Task: estimate the r2SCAN meta-GGA result for Au2V3 (101) in I4/mmm, No. 139 (outermost layer a half layer of Au, subsurface V).
Answer: mean surface energy γ 1.87 J/m2 and mean direction-averaged surface stress (tensile positive) 1.5 N/m

Task: estimate the r2SCAN meta-GGA result for a (010)-oriented surface of koutekite (Cu5As2) (outermost layer Cu, subsurface Cu and As and, on the other side, outermost layer Cu, subsurface As).
Answer: mean surface energy γ 0.91 J/m2 and mean direction-averaged surface stress (tensile positive) 2.4 N/m

Q: What does r2SCAN+rVV10 give for Ga4CdSb4Se (01-120) in R3m, No. 160 (outermost layer CdGa4Sb4, subsurface Se and, on the other side, outermost layer Se, subsurface CdGa4Sb4)?
A: The mean surface energy γ is 0.65 J/m2 and the mean direction-averaged surface stress (tensile positive) is 0.4 N/m.

Task: estimate the r2SCAN meta-GGA result for the (101) surface of EuBi2S4 in Pnma (ending in Bi over S and 2 S and, on the other side, ending in S over Eu).
Answer: mean surface energy γ 0.47 J/m2 and mean direction-averaged surface stress (tensile positive) 0.3 N/m

Q: What does r2SCAN meta-GGA give for PdMg4Y5 (001) in P4/mmm, No. 123 (outermost layer Y, subsurface Mg, Y, Mg, Y and Pd and, on the other side, outermost layer Mg, subsurface Y, Mg, Y and Pd)?
A: The mean surface energy γ is 1.01 J/m2 and the mean direction-averaged surface stress (tensile positive) is 1.2 N/m.

Q: What does r2SCAN meta-GGA give for the (011) surface of NaGe3P3 in Pmc21 (ending in Ge over Na and, on the other side, ending in Na over P)?
A: The mean surface energy γ is 0.57 J/m2 and the mean direction-averaged surface stress (tensile positive) is -0.2 N/m.

Task: estimate the r2SCAN meta-GGA result for Ta9Co2S6 (10-11) in P-62m, No. 189 (outermost layer Ta, subsurface S and, on the other side, outermost layer Co, subsurface TaS).
Answer: mean surface energy γ 1.95 J/m2 and mean direction-averaged surface stress (tensile positive) 1.0 N/m

Q: What does r2SCAN meta-GGA give for Zn5Au4Ir (100) in P4/mmm, No. 123 (outermost layer 5 Zn, subsurface IrAu4 and, on the other side, outermost layer IrAu4, subsurface 5 Zn)?
A: The mean surface energy γ is 1.44 J/m2 and the mean direction-averaged surface stress (tensile positive) is 1.5 N/m.

Task: estimate the r2SCAN meta-GGA result for the (01-12) surface of Zr2Ru3Sb2 in R3m (ending in Ru over 2 Zr and, on the other side, ending in 2 Sb over 2 Ru).
Answer: mean surface energy γ 1.95 J/m2 and mean direction-averaged surface stress (tensile positive) 1.3 N/m

Task: estimate the r2SCAN meta-GGA result for MgSiO3 perovskite (010) (outermost layer O, subsurface Si and, on the other side, outermost layer MgO, subsurface O).
Answer: mean surface energy γ 1.54 J/m2, position of filled surface states above the valence band edge 0.30 eV, empty surface state depth below E_C 2.26 eV and mean direction-averaged surface stress (tensile positive) -1.8 N/m

Q: What does r2SCAN meta-GGA give for the (101) surface of Na5Al3F14 in P4/mnc (ending in F over F, F, Na, NaAl, Na, F, F, F, F, F and F and, on the other side, ending in F over F and F)?
A: The mean surface energy γ is 0.64 J/m2, the position of filled surface states above the valence band edge is 1.75 eV, the empty surface state depth below E_C is 0.15 eV and the mean direction-averaged surface stress (tensile positive) is 0.7 N/m.

Task: estimate the r2SCAN meta-GGA result for Zn3Rh4Hf (101) in P4/mmm, No. 123 (outermost layer a half layer of Rh, subsurface HfZn and, on the other side, outermost layer a half layer of Rh, subsurface 2 Zn).
Answer: mean surface energy γ 2.35 J/m2 and mean direction-averaged surface stress (tensile positive) 1.8 N/m

Q: What does r2SCAN meta-GGA give for Mo2W3Nb2 (0001) in R-3m, No. 166 (outermost layer W, subsurface W and, on the other side, outermost layer Nb, subsurface Mo)?
A: The mean surface energy γ is 3.35 J/m2 and the mean direction-averaged surface stress (tensile positive) is 2.5 N/m.

Task: estimate the r2SCAN meta-GGA result for Al3PtV12 (010) in Pmmm, No. 47 (outermost layer V4Al2, subsurface 2 V and, on the other side, outermost layer 2 V, subsurface V4PtAl).
Answer: mean surface energy γ 2.40 J/m2 and mean direction-averaged surface stress (tensile positive) 2.1 N/m

Task: estimate the r2SCAN meta-GGA result for the (100) surface of CrIr3 in Pm-3m (ending in CrIr over 2 Ir and, on the other side, ending in 2 Ir over CrIr).
Answer: mean surface energy γ 3.24 J/m2 and mean direction-averaged surface stress (tensile positive) 2.2 N/m

Q: What does r2SCAN meta-GGA give for FeSi-type OsSi (111) in P213, No. 198 (outermost layer a half layer of Os, subsurface 3 Si and, on the other side, outermost layer a half layer of Os, subsurface Si)?
A: The mean surface energy γ is 2.52 J/m2 and the mean direction-averaged surface stress (tensile positive) is 3.6 N/m.

Task: estimate the r2SCAN meta-GGA result for BaO3 (011) in Aea2, No. 41 (outermost layer a half layer of O, subsurface 2 O and, on the other side, outermost layer a half layer of O, subsurface Ba).
Answer: mean surface energy γ 0.66 J/m2 and mean direction-averaged surface stress (tensile positive) 0.1 N/m

Task: estimate the r2SCAN+rVV10 result for CdSb2 (110) in I4122, No. 98 (outermost layer a half layer of Cd, subsurface 2 Sb).
Answer: mean surface energy γ 0.46 J/m2 and mean direction-averaged surface stress (tensile positive) -0.1 N/m

Task: estimate the r2SCAN+rVV10 result for ordered CuGaTe1.5S0.5 (20-1) in C2, No. 5 (outermost layer Cu, subsurface S and, on the other side, outermost layer Te, subsurface Ga).
Answer: mean surface energy γ 0.57 J/m2 and mean direction-averaged surface stress (tensile positive) -0.2 N/m

Q: What does r2SCAN meta-GGA give for Ru2Mg3 (110) in P4132, No. 213 (outermost layer 2 Mg, subsurface Mg, 2 Mg and 2 Ru and, on the other side, outermost layer Mg, subsurface 2 Mg and 2 Ru)?
A: The mean surface energy γ is 1.41 J/m2 and the mean direction-averaged surface stress (tensile positive) is 0.9 N/m.

Q: What does r2SCAN meta-GGA give for C36 Zn2Hf (0001) (outermost layer 3 Zn, subsurface Hf and Zn and, on the other side, outermost layer Hf, subsurface Zn)?
A: The mean surface energy γ is 1.80 J/m2 and the mean direction-averaged surface stress (tensile positive) is 1.7 N/m.

Task: estimate the r2SCAN meta-GGA result for the (101) surface of WMo in P4/nmm (ending in 2 Mo over WMo and, on the other side, ending in WMo over 2 W).
Answer: mean surface energy γ 3.45 J/m2 and mean direction-averaged surface stress (tensile positive) 1.6 N/m

Task: estimate the r2SCAN meta-GGA result for the (010) surface of Zr3NiIr2GaAl2 in Amm2 (ending in Ir over Zr and, on the other side, ending in Al over ZrNiGa).
Answer: mean surface energy γ 2.14 J/m2 and mean direction-averaged surface stress (tensile positive) 0.8 N/m

Task: estimate the r2SCAN meta-GGA result for hexagonal ZrO (11-20) in P-62m, No. 189 (outermost layer 2 O, subsurface O and, on the other side, outermost layer 3 Zr, subsurface O).
Answer: mean surface energy γ 1.77 J/m2 and mean direction-averaged surface stress (tensile positive) 3.5 N/m

Task: estimate the r2SCAN meta-GGA result for the (100) surface of CaP3 in P-1 (ending in P over P and, on the other side, ending in Ca over P).
Answer: mean surface energy γ 0.73 J/m2 and mean direction-averaged surface stress (tensile positive) 1.0 N/m

Q: What does r2SCAN meta-GGA give for Nb6Sr7O21 (10-11) in R-3, No. 148 (outermost layer O (out of SrO2), subsurface O and, on the other side, outermost layer SrO2, subsurface SrO (out of SrO2) and NbO2)?
A: The mean surface energy γ is 1.32 J/m2 and the mean direction-averaged surface stress (tensile positive) is 0.4 N/m.

Task: estimate the r2SCAN meta-GGA result for In2Au4Pd (010) in Cmmm, No. 65 (outermost layer 4 Au, subsurface PdIn2 and, on the other side, outermost layer PdIn2, subsurface 4 Au).
Answer: mean surface energy γ 0.88 J/m2 and mean direction-averaged surface stress (tensile positive) 0.8 N/m

Task: estimate the r2SCAN meta-GGA result for the (001) surface of PtS in P42/m (ending in half a plane of Pt over 2 S).
Answer: mean surface energy γ 1.40 J/m2 and mean direction-averaged surface stress (tensile positive) 1.9 N/m

Task: estimate the r2SCAN meta-GGA result for BiGaPd2Zr2 (001) in I-42d, No. 122 (outermost layer 2 Pd, subsurface Zr and, on the other side, outermost layer Zr, subsurface GaBi).
Answer: mean surface energy γ 1.66 J/m2 and mean direction-averaged surface stress (tensile positive) 2.3 N/m

Task: estimate the r2SCAN meta-GGA result for the (001) surface of MgAl2O4 in Cmcm (ending in O over Al and, on the other side, ending in MgO over O).
Answer: mean surface energy γ 1.82 J/m2, position of filled surface states above the valence band edge 1.18 eV, empty surface state depth below E_C 1.08 eV and mean direction-averaged surface stress (tensile positive) -1.5 N/m
Measurements on MgAl2O4 (spinel, Fd-3m) find a mean surface energy of 1.8 J/m² (surface enthalpy, derived indirectly, oxide melt solution calorimetry).

Q: What does r2SCAN meta-GGA give for ScMnZnS4 (001) in Imma, No. 74 (outermost layer Mn2S4, subsurface Zn and, on the other side, outermost layer Zn, subsurface 2 S)?
A: The mean surface energy γ is 0.52 J/m2 and the mean direction-averaged surface stress (tensile positive) is 1.0 N/m.

Task: estimate the r2SCAN meta-GGA result for the (10-11) surface of Nb2PtGa3 in P63/mmc (ending in 2 Ga over Pt and, on the other side, ending in Nb over NbGa).
Answer: mean surface energy γ 1.91 J/m2 and mean direction-averaged surface stress (tensile positive) 3.2 N/m